Simulation summary

Calculations on gaseous norbornadiene (name: bicyclo[2.2.1]hepta-2,5-diene) with ωB97X-D3(BJ) yield a least positive Hirshfeld charge on one CH group of -0.01 e, a most positive Hirshfeld charge on one CH group of 0.01 e and a Hirshfeld charge on the CH2 group of 0.02 e.